Simulation summary

Q: What does HSE06 hybrid DFT give for ScHf2Co4Si4 (space group C2/m, No. 12)?
A: The N(E) within ~0.4 eV of EF is 0.385 states/eV per atom.

Task: estimate the DFT (PBEsol) result for substitutional Si on the Al site (9-fold site) in La3NiAl5 (space group P31m, No. 157) (1/15 substitution).
Answer: N(E) within ~0.4 eV of EF 0.668 states/eV per atom

Task: estimate the HSE06 hybrid DFT result for substitutional Au on the Pt site in Ru4Pt (space group P63/mmc, No. 194) (16.7% Au substitution).
Answer: N(E) within ~0.4 eV of EF 0.729 states/eV per atom

Task: estimate the DFT (PBEsol) result for substitutional In on the Si site (13-fold site) in Zr5Si4 (space group P63/mcm, No. 193) (1/16 substitution).
Answer: N(E) within ~0.4 eV of EF 0.570 states/eV per atom

Q: What does MS0 give for Ta6W5Al (space group C2/m, No. 12)?
A: The N(E) within ~0.4 eV of EF is 0.643 states/eV per atom.

Task: estimate the HSE06 hybrid DFT result for substitutional Mo on the W site (site 1 of 2) in W2Ru3Ir3 (space group P-6m2, No. 187) (1/6 substitution).
Answer: N(E) within ~0.4 eV of EF 0.331 states/eV per atom

Task: estimate the r2SCAN meta-GGA result for substitutional Cu on the Ag site in SrAg2Si2 (space group I4/mmm, No. 139) (25% Cu substitution).
Answer: N(E) within ~0.4 eV of EF 0.308 states/eV per atom

Task: estimate the r2SCAN+rVV10 result for substitutional Co on the Cu site (site 6 of 6) in Cu11Sb3 (space group Pm, No. 6) (1/22 substitution).
Answer: N(E) within ~0.4 eV of EF 0.253 states/eV per atom, spin polarisation in the vicinity of the Fermi level -8.12 % and maximum local spin moment 1.762 μ_B